When an ordered monolayer of the alkyne C10H18 (R-C≡CH → RCC* + ½ H2, R = octyl) on bare Cu(100) (5.26 molecules per nm², 2 per cell) is calculated with rev-vdW-DF2 (remark: this kind of calculation missed its lab check), the monolayer height, measured from the uncoated surface's highest atom to the molecules' highest atom with H omitted is 11.5 Å.
We ran rev-vdW-DF2 on an ordered monolayer of the thiol C12H26S (R-SH → RS* + H*, R = dodecyl, H* on a surface anion) on bare (0001)-oriented α-Al2O3 substrate (molecules packed at 3.41 per nm², 2 to a cell) (remark: this kind of calculation missed its lab check) and found that its monolayer height, measured from the uncoated surface's highest atom to the molecules' highest atom with H omitted is 11.7 Å.
We ran rev-vdW-DF2 on an ordered monolayer of the thiol C18H38S (R-SH → RS* + H*, R = octadecyl, H* on a surface anion) on bare (-111) surface of the monoclinic polymorph of ZrO2 (molecules packed at 2.25 per nm², 1 to a cell) (remark: this kind of calculation missed its lab check) and found that its monolayer height, measured from the uncoated surface's highest atom to the molecules' highest atom with H omitted is 10.5 Å.
We ran rev-vdW-DF2 on an ordered monolayer of the alcohol C12H26O (R-OH → RO* + H*, R = dodecyl, H* on a surface anion) on bare (-111) surface of the monoclinic polymorph of HfO2 (molecules packed at 2.29 per nm², 1 to a cell) (remark: this kind of calculation missed its lab check) and found that its monolayer height, measured from the uncoated surface's highest atom to the molecules' highest atom with H omitted is 7.4 Å.
When an ordered monolayer of the alcohol C12H26O (R-OH → RO* + H*, R = dodecyl, H* on a surface anion) on pristine (101) face of TiO2 in the anatase structure (molecules packed at 3.45 per nm², 2 to a cell) is calculated with rev-vdW-DF2 (remark: this kind of calculation missed its lab check; protons moved, so the layer isn't quite the equation's product), the monolayer height, measured from the uncoated surface's highest atom to the molecules' highest atom with H omitted is 11.0 Å.
When an ordered monolayer of the phosphonic acid C6H7O3P (R-PO(OH)2 → RPO3H* + ½ H2, R = phenyl) on (111) face of bare gold (molecules packed at 3.92 per nm², 2 to a cell) is calculated with rev-vdW-DF2 (remark: this kind of calculation missed its lab check; without the herringbone reconstruction), the monolayer height, measured from the uncoated surface's highest atom to the molecules' highest atom with H omitted is 7.3 Å.
We ran rev-vdW-DF2 on an ordered monolayer of the alcohol C12H26O (R-OH → RO* + H*, R = dodecyl, H* on a surface anion) on bare Cu2O(111) (3.23 molecules per nm², 1 per cell) (remark: this kind of calculation missed its lab check; a non-stoichiometric surface may be more stable; protons moved, so the layer isn't quite the equation's product; includes a rearrangement of the surface) and found that its monolayer height, measured from the uncoated surface's highest atom to the molecules' highest atom with H omitted is 10.4 Å.